formula & symmetry & system & method & remark & conduction-band effective mass [m_0] \\
\hline
ZnN$_6$ & C2, no. 5 & under an applied pressure of 6 GPa & vdW-DF2 & - & 0.92 \\
BaBi2O6 & C2/c & - & N12 & - & 0.48 \\
CsNa$_2$As & Fm$\bar{3}$m, no. 225 & - & DFT (PBEsol) & - & 0.07 \\
scheelite-type potassium pertechnetate & - & biaxially strained by -1.6% in the (001) plane & rSCAN & - & 2.63 \\
Li$_9$BiSb$_2$ & Immm, no. 71 & biaxially strained by -1.5% in the (001) plane & r2SCAN meta-GGA & doubtful & 0.35 \\
C$_{18}$H$_{10}$Cl$_2$O$_2$S$_2$ & P$\bar{1}$, no. 2 & under uniaxial strain of -3.6% in the [100] direction, other dimensions fixed & TASK & doubtful & 6.94 \\
C$_5$FeS$_5$ & C2/c, no. 15 & - & DFT-LDA & - & 3.73 \\
CsBaHgBi & F$\bar{4}$3m, no. 216 & - & HSE06 hybrid DFT & - & 0.18 \\